Computed values

| Crystal | Space group | Case | experiment | Method | Remark | Result |
|---|---|---|---|---|---|---|
| TiRu$_2$Ge (110) | Fm$\bar{3}$m, No. 225 | 6.4 Å film | - | DFT (r2SCAN) | doubtful | DOS near E$_F$ (about ±0.2 eV) 0.687 states/eV per atom |
| Cd$_3$ZnS$_2$Te$_2$ | Pmm2, No. 25 | I substitutional on Te (next to 2 Cd and 2 Zn), 1 in 8 | - | PBEsol+D3(BJ) | doubtful: it includes the strain energy of another functional's geometry | ΔE$_{sub}$ 0.39 eV |
| Ba$_2$Rh | P$\bar{3}$m1, No. 164 | neutral H interstitial, 36-atom cell | - | DFT (r2SCAN) | - | DOS near E$_F$ (about ±0.4 eV) 0.589 states/eV per atom |
| CsAu2As | Cmcm | - | - | hybrid DFT (HSE06) | - | mean atomic volume 34.5 Å³/atom |
| L12-ordered CoPt$_3$ | - | Be substitutional on Co, 1 in 8 | - | HSEsol | - | DOS near E$_F$ (about ±0.4 eV) 0.548 states/eV per atom; near-E$_F$ spin polarization -1.05 %; largest local spin magnetic moment μ$_{spin}$ 2.473 μB |
| Ra$_2$GeO$_4$ (001) | I4/mmm, No. 139 | 13.3 Å film | - | r2SCAN+D3(BJ) | - | computed band gap 2.23 eV |
| Ti$_5$In$_2$Sb (100) | I4/mmm, No. 139 | 8.3 Å film | - | DFT (r2SCAN) | - | work function 4.13 eV |
| Nb$_6$NiAu | Pm$\bar{3}$, No. 200 | neutral Nb vacancy, 32-atom cell, from the pure elements | - | SevenNet-0 (machine-learned potential) | - | defect formation energy 1.80 eV |
| InAl$_3$P$_4$ | R3m, No. 160 | neutral P vacancy (site 2 of 4), 32-atom cell | - | DFT (r2SCAN) | doubtful: the moment doesn't fit the electron count, so bands are partly filled on this k-mesh | computed largest energy gap near the Fermi level 0.219 eV; computed HOMO-LUMO energy gap ΔE$_{HL}$ 0.000 eV |
| WMoSSe3 | Pm | sheet, 1 layer | - | HSE06@PBE | - | computed smallest valence-to-conduction band gap at the same k-point 1.970 eV |
| MgGa$_{12}$ (001) | Im$\bar{3}$, No. 204 | 7.7 Å film | - | hybrid DFT (HSE06) | - | work function 4.00 eV |
| Sc$_3$Al$_5$Ir$_4$Co$_2$Ni$_2$ | Pm, No. 6 | - | - | DFT-PBEsol | - | magnetic moment per atom 0.07 Bohr magnetons per atom |
| VFe$_2$NiPt$_2$ | I4mm, No. 107 | - | - | DFT (r2SCAN) | - | magnetic moment per atom 1.12 Bohr magnetons per atom |
| zinc metagermanate | Pnma, No. 62 | Ti substitutional on Ge, 25% Ti | - | hybrid DFT (HSE06) | - | unit-cell edge length a 5.109 Å; b-axis lattice constant 7.344 Å; c-axis length 5.012 Å; mean distance between the dopant and its 6 nearest neighbours 1.950 Å; change in average atomic volume 1.702 % |
| CoRuNiGa$_3$ | I4/mmm, No. 139 | - | - | DFT-PBEsol | - | mean atomic volume 12.3 Å³/atom |
| Mg$_8$Ag$_6$AlGa | I4/mmm, No. 139 | - | - | SevenNet-l3i5 (machine-learned potential) | - | K$_0$ 57 GPa |
| Hf3NbAl2C2 | P3m1 | neutral Hf vacancy (site 3 of 3), 32-atom cell, from the pure elements | - | PET-OMAD-S (machine-learned potential) | - | defect formation energy 5.22 eV |
| MnAlF$_5$ | Cmcm, No. 63 | Ge substitutional on Al, 1 in 6 | - | evGW@r2SCAN | doubtful: the run may have ended in a false, metastable or unconverged electronic or spin state | computed largest energy gap near the Fermi level 4.464 eV; computed HOMO-LUMO energy gap ΔE$_{HL}$ 4.464 eV |
| InAlCl$_6$ | C2, No. 5 | - | - | OFR2 | - | computed smallest valence-to-conduction band gap at the same k-point 4.113 eV |
| MnCu$_3$Al$_6$ (11$\bar{2}$0) | P3m1, No. 156 | 4.1 Å film | - | hybrid DFT (HSE06) | - | computed band gap 0.00 eV |
| GaAlS$_3$ (010) | Pnma, No. 62 | 7.1 Å film | - | vdW-DF2 | - | E$_{vac}$ − E$_{CBM}$ 4.40 eV |
| γ-manganese monoselenide (10$\bar{1}$0) | - | 10.8 Å film | - | DFT (r2SCAN) | not the ground state | surface energy 0.45 J/m2 |
| Sc5Ru4Ga | P4/mmm | (110) surface, 9.1 Å film | - | vdW-DF2 | - | DOS near E$_F$ (about ±0.2 eV) 0.821 states/eV per atom |
| La$_2$CuSn$_6$ | Amm2, No. 38 | - | - | DFT-PBEsol | - | K$_0$ 66 GPa |
| ZrTi$_2$PdSi$_4$ | Pm, No. 6 | Ge substitutional on Si (next to 2 Pd, 2 Si and 4 Ti), 6.25% Ge | - | DFT (r2SCAN) | - | unit-cell edge length a 5.183 Å; b-axis lattice constant 3.700 Å; c-axis length 6.571 Å; mean distance between the dopant and its 8 nearest neighbours 2.660 Å; change in average atomic volume 0.715 % |
| Ca$_2$Cu$_3$AlGe$_4$ | P$\bar{4}$m2, No. 115 | Ga substitutional on Ge (site 2 of 3), 5% Ga | - | HSEsol | - | DOS near E$_F$ (about ±0.4 eV) 0.206 states/eV per atom |
| MgZn$_4$O$_5$ (010) | Immm, No. 71 | 4.3 Å film | - | rigid-ion Morse (force field) | - | surface energy 1.01 J/m2 |
| Nb$_2$CrMn | P4/mmm, No. 123 | neutral Nb vacancy, 32-atom cell, from the pure elements | - | r2SCAN+rVV10 | - | defect formation energy 5.26 eV |
| HfTiCoIn | P4mm | (110) surface, 6.3 Å film | - | DFT-PBEsol | - | magnetic moment per atom 0.00 Bohr magnetons per atom |
| niobium(IV) sulfide | P$\bar{6}$m2, No. 187 | two-dimensional structure, 2 layers | bulk NbS2 (2H, P63/mmc): band gap = 0 eV (a metal, no gap) | HSE06+D3(BJ) | - | computed band gap 0.00 eV |
| La$_3$YSb$_4$ | Cmmm, No. 65 | - | - | DFT-PBEsol | - | DOS near E$_F$ (about ±0.4 eV) 0.198 states/eV per atom |
| Y5Si3 | P63/mcm | Mn substituting for Si, 1 in 12 | - | hybrid DFT (HSE06) | - | DOS near E$_F$ (about ±0.4 eV) 0.474 states/eV per atom; near-E$_F$ spin polarization -7.34 %; total spin moment m$_s$ of the cell 1.704 μB; largest local spin magnetic moment μ$_{spin}$ 4.225 μB |